According to r2SCAN+rVV10, the band of the torsion of OH bonded to Hf (one mode per cell) at the reacting site after the step Hf-O-H* + Hf(NMe2)4 → Hf-O-Hf(NMe2)3* + HNMe2 (earlier: HfCl4 binds at O-H and loses Cl as HCl, then H2O replaces the grafted group's Cl with OH, releasing HCl (three times)) on α-cristobalite SiO2(101) with 4.9 single silanols per nm² (1.6 nm² cell) (remark: not checked against measurements; the product may have lower forms; less sure, as it couples to atoms that were held) has an absolute IR intensity A per cell (E-field perpendicular to the surface) of 23 km/mol.
At the DFT (PBEsol) level, the band of the bend of SiH bonded to three Si (4 modes per cell) beside the reacting site before the step SiHCl3(g) → SiHCl2* + Cl* (at two bonded surface atoms (bare Ge and bare Ge)) on Si(110) slab with H atoms on the remaining surface sites (lateral cell size 1.3 nm²) (remark: not checked against measurements; rough, from few k-points) shows an in-plane infrared intensity I$_x$ + I$_y$ per cell of 1100 km/mol.
At the DFT (PBEsol) level, the band of the scissor of NH2 bonded to Hf and Si (3 modes per cell) at the reacting site before the step N-H* + N-HfCl3* → (N)2HfCl2* + HCl (earlier: HfCl4 binds at N-H and loses Cl as HCl) on β-Si$_3$N$_4$(0001) with 6.0 NH$_2$/nm² and 6.0 NH/nm² (lateral cell size 1.5 nm²) (remark: not checked against measurements; rough, from few k-points) shows an in-plane infrared intensity I$_x$ + I$_y$ per cell of 23 km/mol.